| crystal | case | theory | remark | log10 of the uptake rate on Ru(0001) over that on SiO2 (150 °C) | log10 of the uptake rate on Ru(0001) over that on SiO2 (250 °C) | log10 of the uptake rate on Ru(0001) over that on SiO2 (350 °C) |
|---|---|---|---|---|---|---|
| bare Ru(0001) vs. a-SiO2 (4.1 OH/nm²) | initial uptake of tris(dimethylamino)silane after the inhibitor aniline (100 Pa; a full layer wherever it stays), at 10 Pa precursor | transition-state theory on optB88-vdW//r²SCAN+rVV10 (no better than guessing on published processes) | r2SCAN+rVV10 missed its lab check on sticking probabilities; first steps on ideal surfaces, not a film's selectivity; one patch of a glass that a learned potential made; the slab has a lower form; this approach missed its lab check on selectivity; uptake on Ru(0001) is rough | -1.8 | -1.9 | -1.7 |